Computed values

GeSi3O8 (space group Cmmm)
functional: GLLB-SC
mean electron effective mass: 0.47 m_e

GeSc2TiO6 (space group R3), (0001) in-plane biaxial strain of +2%
functional: r2SCAN
mean electron effective mass: 2.54 m_e

ZnWO4 (space group P2/c)
functional: PBE
mean electron effective mass: 1.34 m_e

In6Ga2Te3Se5 (space group Pm)
functional: PBE
remark: doubtful: the gap is so narrow that the bands may be inverted
mean electron effective mass: 0.07 m_e

BaSrHf2O6 (space group P4/mmm)
functional: r2SCAN
mean electron effective mass: 0.48 m_e

CdZnSnO4 (space group Imma)
functional: WC
mean electron effective mass: 0.17 m_e

CsInMoS4 (space group F-43m)
functional: PBEsol
mean electron effective mass: 0.89 m_e

Mo3WS8 (space group Pmm2), +1.6% biaxial strain in the (010) plane, other dimensions held
functional: rev-vdW-DF2
remark: doubtful
mean electron effective mass: 0.64 m_e

LaBiAl2O6 (space group R32)
functional: r2SCAN
mean electron effective mass: 0.34 m_e

K4P3I3 (space group Cm)
functional: PBE
remark: doubtful
mean electron effective mass: 1.42 m_e

CsRbClI (space group R3m)
functional: PBE
mean electron effective mass: 0.39 m_e

Sn2ZrTiO6 (space group Pmm2)
functional: rev-vdW-DF2
remark: doubtful
mean electron effective mass: 0.52 m_e

Y2O3 (space group P-42_1c), (110) in-plane biaxial strain of +2.4%
functional: r2SCAN
mean electron effective mass: 0.53 m_e

InGaO3 (space group Cm), (001) in-plane biaxial strain of +3.6%
functional: GLLB-SC
mean electron effective mass: 0.25 m_e

ordered Hf0.6Zr0.4S2, two-dimensional crystal, +1.5% uniaxial strain along the shortest lattice vector
functional: r2SCAN
remark: doubtful
mean electron effective mass: 0.57 m_e

TaNbO5 (space group Pm)
functional: PBE
remark: doubtful
mean electron effective mass: 0.55 m_e

MgCdZn2Te4 (space group Pm)
functional: PBE
mean electron effective mass: 0.10 m_e

rhombohedral BaTiO3 (space group R3m), (0001) in-plane biaxial strain of -1%
functional: AM05
mean electron effective mass: 1.04 m_e
measured: unstrained BaTiO3 (phase not stated): electron mass 10 m_e (smallest effective mass, slightly oxygen-deficient)

alpha-SnSe
functional: LDA
mean electron effective mass: 0.14 m_e

Cd5S3Se2 (space group R3m), -1.5% biaxial strain in the (11-20) plane
functional: PBEsol
mean electron effective mass: 0.09 m_e

ordered Ge1.5Si1.5N4 (space group C2)
functional: PBE
mean electron effective mass: 0.34 m_e

HfPtS4 (space group P2/m), +0.8% biaxial strain in the (001) plane
functional: PBE+D3(BJ)
remark: doubtful: the k-points may have missed a band edge, or a crossing of bands
mean electron effective mass: 0.46 m_e

wurtzite AlSb, (0001) in-plane biaxial strain of +0.75%
functional: AM05
mean electron effective mass: 0.15 m_e
measured: unstrained AlSb (F-43m): electron mass 0.3 m_e (approximate)

rock-salt YbSe (space group Fm-3m)
functional: PBE
mean electron effective mass: 0.34 m_e